First-principles data

zinc-blende AlP (F-43m), Br on P's site / r²SCAN / Q_Bader(Br), q = +2 -0.89 e / Q_Bader(Br), q = +1 -0.92 e / Q_Bader(Br), q = 0 -0.89 e
tetragonal barium metatitanate, point defect Br_O, at the 1b Wyckoff position with 2 Ti nearest neighbours, average distance 2.05 Å / r²SCAN (remark: the perfect host is probably unstable at 0 K) / Q_Bader(Br), q = +1 -0.63 e